Calculated properties

With r2SCAN meta-GGA, we obtain for a self-trapped hole (STH) in Ca₃SeS₂ in P-3m1, no. 164 (remark: no self-trapped carrier was found) a stabilisation energy of the self-trapped state of 0.00 eV.
With r2SCAN meta-GGA, we obtain for a self-trapped hole (STH) in Ga₄MgO₇ in C2/c, no. 15 a stabilisation energy of the self-trapped state of 0.90 eV, a trap level above the valence band edge of 2.29 eV, a strain energy of the distorted lattice of 1.32 eV and a migration barrier of 0.38 eV.